{"formula": "SF₆(ads) on bare monoclinic-phase HfO₂(001)", "case": "not dissociated, surface concentration 0.95E14 cm-2", "xc": "r2SCAN+rVV10", "remark": "the surface is metastable, as it has a lower form", "net Bader charge on the adsorbate [e]": -0.02, "vacuum level shift on adsorption [eV]": -0.60}
{"formula": "fluorinated monoclinic ZrO₂(1̄11) surface at a F coverage of 18.0 nm⁻²", "case": "reaction Zr* + 4 F* + Hacac(g) → Zr vacancy + ZrF3(acac)(g) + HF(g) at a top Zr atom (originally bonded to 6 F; already out on the surface, 6.4 Å from its lattice site), surface: rebuilt, cell area: 1.33 nm²", "xc": "ωB97M-V//r2SCAN+rVV10", "remark": "r2SCAN+rVV10 missed its lab check on which materials etch; the surface has many rebuilt forms, and lower ones may exist; the surface is metastable, as it has a lower form", "overall reaction energy per atom removed [eV]": 2.23}
{"formula": "clean TiN(100) surface", "case": "Ga atom (in C2H6Ga; bonded to 2 C, and to N and Ti of the surface) of the adsorbed product of the step GaMe3 → GaMe2* + Me*, surface concentration Γ = 0.86 nm⁻²", "xc": "PBEsol ΔSCF on r2SCAN+rVV10 geometries", "remark": "its lab check passed, but had no case like this; the program warned about the relaxation's electronic state; its calibration, in a metal, may not carry over; the product may have lower forms", "core-level Ga 2p3/2 binding energy (from the Fermi level, calibrated to one measured line) [eV]": 1116.18}
{"formula": "bare Ir(111)", "case": "band of the rock of CH3 bonded to Si (the highest in wavenumber of 3 such; 3 modes per cell) at the reacting site after the step SiHMe3 → SiMe3* + H*, 1.0 nm² cell", "xc": "r2SCAN+rVV10", "remark": "such values missed their lab check in r2SCAN+rVV10; the product may have lower forms", "harmonic wavenumber of the band's lowest mode [cm-1]": 818, "harmonic wavenumber of the band's highest mode [cm-1]": 835}
{"formula": "sapphire (Al₂O₃)", "case": "substitutional Mg on the Al site neighboring substitutional N on the O site, charge -1, spin 1/2, about C1 symmetry, nucleus: Al with 1 N at 1.86 Å and 5 O at 1.86 to 2.01 Å, 1.86 Å from the atom with the most spin", "xc": "HSE06 hybrid DFT", "quadrupole coupling eQVzz/h of ²⁷Al [MHz]": -9.26, "field-gradient asymmetry η": 0.27, "net spin on the atom (in its Voronoi cell) [electrons]": 0.000, "net s spin on the atom (in its PAW sphere) [electrons]": -0.004, "net p spin on the atom (in its PAW sphere) [electrons]": -0.005, "net d spin on the atom (in its PAW sphere) [electrons]": 0.002}
{"formula": "bare Ge(100), with buckled dimers (p(2×2))", "case": "band of the Hf-N stretch of N bonded to two C and Hf (one mode per cell) at the reacting site after the step Hf(NEtMe)4 → Hf(NEtMe)3* + NEtMe*, 1.3 nm² cell", "xc": "r2SCAN+rVV10", "remark": "not checked against measurements; the product may have lower forms", "infrared intensity (per cell, field normal to the surface) [km/mol]": 5.5}
{"formula": "rutile O₂Sn", "case": "substitutional Zn on the Sn site, charge -1, spin 1/2, about Cs symmetry, nucleus: Sn with 6 O at 2.01 to 2.08 Å, 4.69 Å from the atom with the most spin", "xc": "r2SCAN on HSE06 geometries", "remark": "the isotropic part lacks core polarization", "isotropic ¹¹⁹Sn hyperfine coupling a [MHz]": 26.4, "axial ¹¹⁹Sn hyperfine coupling b (A∥ = a + 2b) [MHz]": 0.45}
{"formula": "O migration along the Σ9 (221)[11̄0] symmetric tilt GB of bcc Mo", "xc": "DFT (PBEsol)", "remark": "the same calculation in r2SCAN missed its lab check; the path in the bulk is nearly flat, and its top is unsure", "activation energy in the easiest direction minus the bulk's [eV]": 1.40, "activation energy in the easiest direction minus the bulk's, plus the segregation energy [eV]": -1.40}
{"formula": "[Ni(C₂H₂N₃)(C₂H₃N₃)(H₂O)₄]⁺ in aqueous solution", "case": "octahedral, triplet, ligand bound by 2 ring N, protonated at ring N; ligand, in any protonation state: 1,2,4-triazole", "xc": "ωB97M-V/SMD//B3LYP-D4 with no outer waters", "intrinsic atomic orbital charge on Ni [e]": 1.36, "intrinsic atomic orbital charge on the C2H3N3 ligand [e]": 0.18, "intrinsic atomic orbital charge on the C2H2N3 ligand [e]": -0.75, "mean intrinsic atomic orbital charge per water ligand [e]": 0.05, "intrinsic atomic orbital charge on the most positive H [e]": 0.431, "spin population on Ni": 1.75}
{"formula": "complexation reaction [NbO(C₂H₃O₂)(OH)₂(H₂O)₂] + C₂H₄O₂ ⇌ [NbO(C₂H₃O₂)(C₂H₄O₂)(OH)₂(H₂O)] + H₂O in aqueous medium", "case": "ligand, in any protonation state: acetate", "xc": "r2SCAN-D4/SMD//B3LYP-D4 with 12 explicit outer waters", "remark": "not checked against measurements, and ωB97M-V/SMD's mean absolute error on binding constants is 2.5 log units", "log10 of the equilibrium constant at 25 °C": -2.1}
{"formula": "bare rutile-phase TiO₂(110) slab", "case": "ligand transfer O* + MoF6 → O-MoF5* + F*, which hands F to a top Ti atom (originally bonded to 5 O), 1.15 nm² surface cell", "xc": "r2SCAN+rVV10", "remark": "not checked against measurements; a barrierless path may exist; its electronic state is in doubt; sensitive to the slab's thickness", "activation barrier (from the adsorbed state) [eV]": 0.43, "overall barrier (largest rise from any state to a later one) [eV]": 0.43}
{"formula": "reaction C2H6* → 2 CH3* on Al/Cu-terminated θ-CuAl2(101)", "xc": "RPBE//rev-vdW-DF2", "remark": "the reactant is unbound in this method, so this means little", "activation barrier from the adsorbed reactant [eV]": 2.46}